Calculated properties

We ran LAK ΔSCF on r²SCAN geometries on an O atom (neighbours Ga at 1.93 Å (which has 5 O), In at 2.02 Å (4 O), In at 2.11 Å (5 O); 3.42 Å from the defect) at interstitial H (charge -1; as H on metal; nearest metals In at 1.8 Å, In at 2.0 Å, Ga at 2.8 Å, Ga at 2.8 Å and In at 3.2 Å) in non-crystalline In-Ga oxide of metal composition In:Ga = 1:5 (remark: not checked against measurements; a learned potential made the glass; usually not the lowest form at this charge; includes a lasting rearrangement of the glass; without the cell's charged background, about 0.2 eV higher per unit of positive charge) and found that its O 1s binding energy relative to the average for oxygen in the defect-free film is -0.62 eV.
We ran DD-PBE0 on HSE06 geometries on the boron–carbon complex (B$_{N}$–C$_{N}$) in hexagonal BN (at the measured lattice, charge 0, spin 1/2, about C1 symmetry, nucleus: C with 4 B at 1.50 to 1.87 Å, part of the defect, 1.87 Å from the atom with the most spin) and found that its carbon-13 contact hyperfine coupling is 12.6 MHz, its ¹³C anisotropic hyperfine parameter b (A∥ = a + 2b) is 9.27 MHz and its site spin magnetisation (Voronoi-cell integration) is 0.075 electrons.